{"compound": "Mg5Pd2", "space_group": "P63/mmc", "system": "dilute Au solute", "method": "r²SCAN", "remark": "it replaces Pd", "solution enthalpy at the solid solubility limit [eV]": 0.01, "misfit volume ΔV [Å³ per solute atom]": 4.2}
{"compound": "B2 FeCo", "system": "isolated Ru solute atom", "method": "r²SCAN", "remark": "it replaces Co", "solution enthalpy at the solid solubility limit [eV]": 0.37, "misfit volume ΔV [Å³ per solute atom]": 4.4, "impurity magnetic moment [μ_B]": 1.1}
{"compound": "L21 MgNi2Sn", "system": "isolated Cu solute atom", "method": "r²SCAN", "remark": "it replaces Mg", "solution enthalpy at the solid solubility limit [eV]": 0.25, "misfit volume ΔV [Å³ per solute atom]": -5.1}
{"compound": "orthorhombic Pd3S", "space_group": "Cmcm", "system": "isolated In solute atom", "method": "r²SCAN", "remark": "it replaces Pd", "solution enthalpy at the solid solubility limit [eV]": 1.45, "misfit volume ΔV [Å³ per solute atom]": 6.0}